Formula & Symmetry & Theory & Remark & E − E(P4mm ordering) [meV per atom] \\
\hline
ordered ReAl₀.₅Ga₀.₅Si & I4̄m2 & HSE06 hybrid DFT & - & 3.508 \\
LuScNb₂Si₂ & Pmma & PET-OMAD-S (machine-learned potential) & doubtful: the cells may differ in a second way, such as a distortion that only some of them made, so their differences needn't come from the stated change & -0.684 \\